Calculated properties

the gas-phase reaction Ta(OMe)5 → TaH(OMe)4 + HCHO; ωB97M(2)//PBE0-D3(BJ) (remark: not checked against measurements); reaction enthalpy at 298 K: 213.8 kJ/mol
HfZrO4 [Cmmm], point defect Sc_{Hf}; DD-RSH-CAM; distance from the Sc atom to its nearest neighbour, O (charge +1): 1.99 Å; displacement of the Sc atom from the lattice site (charge +1): 0.29 Å; distance from the Sc atom to its nearest neighbour, O (charge 0): 2.03 Å; displacement of the Sc atom from the lattice site (charge 0): 0.14 Å; distance from the Sc atom to its nearest neighbour, O (charge -1): 2.12 Å; displacement of the Sc atom from the lattice site (charge -1): 0.00 Å
gaseous Ru(C4H6)(CO)⁺, doublet, cation of: (butadiene)(carbonyl)ruthenium; ωB97X-D3(BJ); zero-point energy: 2.656 eV
Ru(0001) (clean surface), (ethylcyclopentadienyl)(pyrrolyl)ruthenium adsorbed on a full inhibitor layer of acetic acid (bound by AcOH → C2H3O2* + ½ H2; 7.6 per nm²), 10 Pa gas pressure, 1.57 nm² cell; transition-state theory on r²SCAN+rVV10 (remark: not checked against measurements; with estimated vibrations); log10 of the equilibrium fractional coverage by the intact molecule, ignoring reactions (250 °C): -9.6
free-standing ZrO2 slab (parent phase: polar orthorhombic Pca21, orientation: (101), cation layers: 8), polar c axis, 1 O replaced by 2 Cl apiece on each surface per 37 Å² cell, faces labeled by the as-cut polarization; r²SCAN+rVV10 (remark: not checked against measurements; the film left that phase as it relaxed, and what it became depends on the search); excess energy per surface area (mean of both faces, relative to the crystal and free HCl and H2O at 0 K): 0.684 J/m²; energy relative to the bulk monoclinic (P21/c) phase and free HCl and H2O at 0 K: 232.8 meV per cation; energy change from the bare film (per O replaced by 2 Cl, taking up HCl and giving off H2O, negative if favorable): -3.376 eV; vacuum level at the polarization's positive face minus that at its negative face: 0.01 eV
a free-standing (111) film of 2 cation layers cut from non-polar orthorhombic (Pbcn) HfO2, indexed on a 4.9 × 5.7 × 5.2 Å cell, bare; r²SCAN+rVV10 (remark: not checked against measurements); mean cation Bader charge in cation layer 1 (counted from the surface, mean of both faces): 2.61 e
the reaction SiH3OC(CH3)(CHC(CH3)(O))* → SiH2OC(CH3)(CHC(CH3)(O))* + H* on Ir(111); r²SCAN+rVV10//rev-vdW-DF2 (remark: the same calculation in rev-vdW-DF2 missed its lab check; the barrier may be far too high, as the path may not begin at the reactant's lowest pose; it probably has a faster way to split; no saddle was found on the path; further bonds break past the saddle); energy of the proposed path's top relative to the gas-phase reactant: -1.15 eV
fluorinated β-Ga2O3(010), with 11.6 F per nm², reaction Ga* + F* + Hacnac(g) → Ga(acnac)* + HF(g) (acnac = 4-iminopent-2-en-2-olate) at a top Ga atom (originally bonded to 3 F and 2 O), 1.37 nm² cell; r²SCAN+rVV10 (remark: not checked against measurements; the surface is metastable, as it has a lower form); reaction energy of the ligand's uptake: -1.35 eV
wurtzite GaN with Sc on 8.33% of the cation sites, (0001) film at -3% biaxial strain, one quasi-random Ga44Sc4N48 cell, single domain; r²SCAN+rVV10 (remark: not checked against measurements); piezoelectric constant e33: 0.51 C/m²; piezoelectric constant e31: -0.70 C/m²; piezoelectric constant e15: -0.48 C/m²; piezoelectric constant e31,f of a clamped film: -0.84 C/m²
perovskite SrTiO3 with 1 Hf for Ti in 4 formula units, (001) film clamped to the lattice of SrVO3, space group P4, pseudocubic axes a ≤ b; GGA-PBEsol (remark: not checked against measurements; for one orientation of the dopants); lattice constant a: 3.811 Å; lattice constant b: 3.811 Å; lattice constant c: 4.081 Å; volume per formula unit: 59.26 Å³; mean bond angle at the anions that join octahedra: 165.4 degrees
gaseous CdS, name: cadmium monosulfide; ωB97M-V without VV10//ωB97X-D3(BJ) (remark: not checked against measurements); mean static electronic polarizability: 10.4 Å³
SiHF3* on Si-terminated Mo5Si3(110); optB88-vdW//rev-vdW-DF2 (remark: the same calculation in rev-vdW-DF2 missed its lab check on binding energies; some starts fell apart, so it may be short-lived); harmonic free energy of adsorption at 10 Pa (200 °C): 0.79 eV; harmonic free energy of adsorption at 10 Pa (300 °C): 1.00 eV; harmonic free energy of adsorption at 10 Pa (400 °C): 1.21 eV
CuAl2 [I4/mcm], jump of one matrix aluminum atom into an adjacent vacant aluminum site, jump vector (-0.32, 0, -0.5) in fractional coordinates, jump length 3.07 Å; RPBE + a wind-force scattering model (remark: the same calculation in r2SCAN missed its lab check); electron-wind coefficient K, the wind's effective charge times the resistivity (negative if pushed along the electron flow) (current along the jump): -103 μΩ cm
gas-phase reaction S(OEt)2 → S(OH)(OEt) + C2H4; ωB97M(2)//PBE0-D3(BJ) (remark: not checked against measurements); reaction enthalpy at 298 K: 74.3 kJ/mol
AlN(10-10) with NH2 and H coadsorbed one per site on all first-layer Al and N atoms respectively, band of the Al-N stretch of NH2 bonded to Al (mixed with the motion of the slab's own bonds; one mode per cell), A_cell = 0.9 nm²; rev-vdW-DF2; harmonic wavenumber: 746 cm-1
elementary step *Cp → *cyclo[CCHCHCHCH] + *H on the Al/Co termination of CoAl(110); rev-vdW-DF2; C-H distance in the transition state (breaking bond): 1.69 Å; magnitude of the transition state's imaginary frequency (rigid slab): 734 cm-1; net Bader charge on the adsorbate in the transition state: -0.95 e; zero-point correction to the forward barrier: -0.15 eV
gas-phase dissociative ionization e⁻ + ZnMe2(NMe3) → ZnMe(NMe3)⁺ + CH3 + 2 e⁻; PBE0-D3(BJ)//ωB97X-D3(BJ) (remark: not checked against measurements); thermochemical threshold energy at 0 K: 7.76 eV
dissociation of adsorbed CH3N(CH3)NH to adsorbed N(CH3)2 and NH on N-terminated ε-TaN(10-11); RPBE//rev-vdW-DF2 (remark: not checked against measurements); reaction energy (each species adsorbed separately): -2.76 eV
the aqueous cleavage of the Si-O bond of Si(OH)3-OSiH3 (a cluster model of SiO2) by F⁻, no further explicit waters, etchant at 1 mol/L, associative path; r²SCAN-D4/SMD//B3LYP-D4 (remark: this method missed its lab check; with so few waters the separated reactants lie too high, so the etchant seems too reactive); Gibbs energy barrier at 25 °C (largest rise from the reactants or any minimum reached first): 38.5 kJ/mol; log10 of the Eyring rate per bond in s⁻¹ (25 °C, 1 mol/L of etchant): 6.1
the reaction SiH2OH* → SiH2* + OH* on Ru/Si-terminated CsCl-type RuSi(110); harmonic transition-state theory on rev-vdW-DF2 (remark: this method missed its lab check on barriers; the saddle is mainly another motion than the bond's breaking); log10 of the forward rate constant in s⁻¹ (200 °C): -1.1; log10 of the forward rate constant in s⁻¹ (300 °C): 1.4; log10 of the forward rate constant in s⁻¹ (400 °C): 3.2; log10 of the backward rate constant in s⁻¹ (300 °C, per site at unit coverages): 9.1
O vacancy near the amorphous Al2O3/amorphous In3GaZn2O8 interface, site with 1 Ga, 1 In and 2 Zn neighbors in amorphous In3GaZn2O8, 6.8 Å away from interface 1; HSE06 (remark: one site in one model; includes a wider rearrangement of the stack; not converged with the cell's size; an unsure charge correction; a lower structure may be missing; this method missed its lab check); effective correlation energy U (charge +1): -0.44 eV
a-InGaO (In:Ga = 3:1), In atom (bonded to 5 O at 2.06 to 2.27 Å), pristine, quenched model 2; LAK on r²SCAN geometries (remark: such values missed their lab check, which had only other elements; a learned potential made the glass); quadrupole coupling C_Q of ¹¹⁵In: -271 MHz
SiF2N(CH3)2* on Si-terminated CoSi2(111); RPBE//rev-vdW-DF2 (remark: the same calculation in rev-vdW-DF2 missed its lab check); formation energy (against CH4(g), NH3(g), SiH4(g), HF(g) and H2(g)): -0.91 eV
transition state in the aqueous cleavage of the Ge-Ge bond of GeH2(GeH3)-GeH3 (a cluster model of germanium) by H2F3⁻, 3 further explicit waters, etchant at 1 mol/L, direct path with no adduct; at this point: Ge-F forms, Ge-Ge breaks and 3 H transfers; ωB97M-V/SMD//B3LYP-D4; Ge-Ge Wiberg bond order (bond to the leaving group): 0.06; intrinsic atomic orbital charge on the central Ge: 0.71 e; intrinsic atomic orbital charge on the leaving Ge: -0.19 e; Ge-F Wiberg bond order (forming bond): 0.54
GaAs, Si_{As}–H_{i} center, charge 0, nearly C3v symmetry, local vibrational mode: the 3rd highest of 6, mainly a stretch of Ga-Si; RPBE at r²SCAN's lattice; harmonic wavenumber (64-site cell, one k-point): 466 cm-1
hydroxylated w-ZnO(0001) with a bridging OH coverage of 5.6 nm⁻², Sn atom (in C6H18N3Sn; bonded to 3 N, and to 2 O of the surface) of the adsorbed product of the step O-H* + Sn(NMe2)4 → O-Sn(NMe2)3* + HNMe2, surface concentration Γ = 0.92 nm⁻²; r²SCAN ΔSCF on r²SCAN+rVV10 geometries (remark: not checked against measurements; the slab has an unscreened polarization field; the product may have lower forms); core-level Sn 3d5/2 binding-energy shift (relative to Sn bonded to 4 N in gaseous Sn(NMe2)4): -2.27 eV; initial-state part of the Sn 3d5/2 shift (relative to Sn bonded to 4 N in gaseous Sn(NMe2)4): -1.26 eV; final-state (screening) part of the Sn 3d5/2 shift (relative to Sn bonded to 4 N in gaseous Sn(NMe2)4): -1.01 eV
an isolated pair of neutral S and Rb atoms, lowest electronic state found, head-on collision, by centre-of-mass energy; scalar-relativistic r²SCAN (remark: not checked against measurements); distance of closest approach (at 1 eV): 1.965 Å; distance of closest approach (at 3 eV): 1.845 Å; distance of closest approach (at 10 eV): 1.611 Å; distance of closest approach (at 30 eV): 1.338 Å; distance of closest approach (at 100 eV): 1.049 Å; distance of closest approach (at 300 eV): 0.774 Å
W2 supported on 4H-SiC(0001) with one H bonded to every surface Si atom, best structure found, including reacted configurations; rev-vdW-DF2 (remark: the same calculation in r2SCAN+rVV10 missed its lab check; it reacts with the surface, and a lower structure may well be missing); binding energy per atom against isolated adatoms (positive if bound): 1.60 eV; energy per atom relative to the bulk metal: 3.80 eV; binding energy per atom against free atoms (positive if bound): 4.93 eV
an N dangling bond (backed by two Si) near the interface of SiO2 on Si3N4 (model 2), 1.2 Å into the amorphous Si3N4 from interface 2; HISS (remark: one site in one model; the glass itself may hold the carrier; the same calculation in HSE06 missed its lab check); transition level above valence band of amorphous Si3N4 (+1/0): 0.48 eV
hexafluorobutadiene adsorbed on bare Cu(111), molecularly adsorbed at 1.14 per nm²; r²SCAN+rVV10 (remark: this method missed its lab check); adsorption energy (negative if bound): -0.68 eV
the aqueous cleavage of the Si-O bond of Si(OH)F2-OSiH3 (a cluster model of SiO2) by water (helped by HF), 3 further explicit waters, etchant at 1 mol/L, associative path; DLPNO-CCSD(T)/CBS//B3LYP-D4 plus ωB97M-V/SMD solvation (remark: this method missed its lab check); Gibbs energy of the third intermediate relative to the separated reactants (adduct, 25 °C): 57.7 kJ/mol; Gibbs energy of the fourth transition state relative to the separated reactants (Si-O breaks, 25 °C): 60.5 kJ/mol; Gibbs energy of the product complex relative to the separated reactants (25 °C): 43.9 kJ/mol
Ru grown pseudomorphically on Mg(0001); rev-vdW-DF2 (remark: the same calculation in r2SCAN+rVV10 missed its lab check on wetting); energy per atom to add monolayer 1 from the unstrained bulk metal (negative if it wets): 2.17 eV; energy per atom to add monolayer 2 from the unstrained bulk metal: 0.62 eV; energy per atom to add monolayer 3 from the unstrained bulk metal: 0.70 eV; change in surface energy from the first monolayer, against the bulk metal: 3.94 J/m²; binding energy per atom of the first monolayer against free atoms (positive if bound): 4.99 eV; energy per atom to bury the first monolayer under the substrate's top layer: -1.39 eV